First-principles data

According to DFT (r2SCAN), CuAlCl4 (space group P-42c) has a nearest-neighbour bond length d(Al–Cl) of 2.16 Å and a nearest-neighbour bond length d(Cu–Cl) of 2.33 Å.

According to DFT (r2SCAN), Dy2S3 (space group Pnma) has a nearest-neighbour bond length d(Dy–S) of 2.72 Å.

At the DFT (r2SCAN) level, Mg₂GaSbN₄ (space group Pmn2₁, #31) shows a nearest-neighbour bond length d(Ga–N) of 1.95 Å, a nearest-neighbour bond length d(Sb–N) of 1.98 Å and a nearest-neighbour bond length d(Mg–N) of 2.06 Å.

At the DFT (r2SCAN) level, BaPdF₄ (space group I4/mcm, #140) shows a nearest-neighbour bond length d(Pd–F) of 1.98 Å and a nearest-neighbour bond length d(Ba–F) of 2.67 Å.